formula, space group, theory, energy of formation [eV/atom]
tetragonal intermetallic Ce₂IrIn₈, "P4/mmm, no. 123", r2SCAN, -0.54
rhombohedral LaNi₄As₂ (lanthanum nickel arsenide), "R3̄m, no. 166", r2SCAN, -0.61
ScNb2Si2, P4/mbm, r2SCAN, -0.76
tetragonal Ba₄Sm₂Cu₂O₉ (barium samarium copper oxide), "P4̄n2, no. 118", r2SCAN+U, -2.72
orthorhombic intermetallic Pd₅Sn₂, "Cccm, no. 66", r2SCAN, -0.47
monoclinic Er₃AmS₆ (erbium americium sulfide), "P2₁/m, no. 11", r2SCAN, -2.30
monoclinic LaAu₃Ge₂ (lanthanum gold germanide), "C2/m, no. 12", r2SCAN, -0.53
trigonal W₂MoTe₄S₂, "P3m1, no. 156", r2SCAN+rVV10, -0.34